Crystal	Space group	Functional	Remark	Formation energy [eV atom⁻¹]
BaSr2Ti3O9	P-3m1	MACE-MPA-0 (machine-learned potential)	-	-3.27
Sr2GdMn3O8	P4/mmm	PBE+U	-	-2.71
Rb2TiCl4Br2	Imm2	DFT-PBE	doubtful: it includes the strain energy of another functional's geometry	-1.76
TiCrTe2	P-3m1	DFT-PBE	-	-0.35
RbLiPb2Cl6	P4/mmm	LAK	doubtful: it includes the strain energy of another functional's geometry	-1.54
ZnCu2SnO4	P4mm	rev-vdW-DF2	-	-0.92
tantalum monoarsenide	Fm-3m	DFT-r2SCAN	-	-0.03
Ca3ZrCAs2	P-6m2	DFT-r2SCAN	-	-0.69
Y2Sc3InN6	Cm	DFT-PBE	-	-1.44
PbCuOS	Pmmm	SevenNet-0 (machine-learned potential)	-	-0.32
Pd2AgRu	Fm-3m	PET-OMat-S (machine-learned potential)	-	0.34
Sn2GeSiO8	I-4	DFT-PBE	-	-1.76
Ge3SSeTe	Cm	DFT-PBE	-	-0.16
BiNbAs2I2	Imm2	DFT-PBE	doubtful: it includes the strain energy of another functional's geometry	-0.21
HfTiTa2Si4	Pmm2	r²SCAN+rVV10	doubtful: it includes the strain energy of another functional's geometry	-0.34
ZnGeN2	R3m	DFT-r2SCAN	-	-0.13
ordered InSb0.8As0.2	R3m	PET-MAD-S 1.6 (machine-learned potential)	-	-0.25
MoAl2B2	Imm2	DFT-PBEsol	-	0.03
NiAuCuAl	F-43m	PET-OMat-S (machine-learned potential)	-	-0.23
Au2BrF	I41md	optB88-vdW	doubtful: it includes the strain energy of another functional's geometry	-0.45
SrCaHfNbO6	F-43m	DFT-r2SCAN	-	-3.33
ordered Ta0.125Nb0.875P	P2/m	MACE-MPA-0 (machine-learned potential)	-	-0.61
InGaSeTe	R3m	PET-OMAD-S+D3(BJ) (machine-learned potential)	-	-0.34
YSc3Ga3N7	I4mm	DFT-PBEsol	doubtful: it includes the strain energy of another functional's geometry	-1.38
La3TiAl2O9	P4/mmm	RPBE	doubtful: it includes the strain energy of another functional's geometry	-3.03
SnCuPF	P4/mmm	DFT-PBEsol	-	-0.65
ordered Si0.75Ge0.25O2	P2	MACE-MPA-0 (machine-learned potential)	-	-2.47
GaAlBP3	P63mc	PET-OMat-S (machine-learned potential)	doubtful: it includes the strain energy of another functional's geometry	0.10
K2MgCoF6	P4/mmm	PBE+U	-	-3.11
TiWZrC2	R3m	SCAN	doubtful: it includes the strain energy of another functional's geometry	-0.63
FeCrSiGe	P21	WC	doubtful: it includes the strain energy of another functional's geometry	-0.26
BaSrNbO4	I4mm	DFT-PBE	-	-2.77